* LaRhZn2 (Cmcm): DFT (PBE) magnetic moment 0.0 μB per atom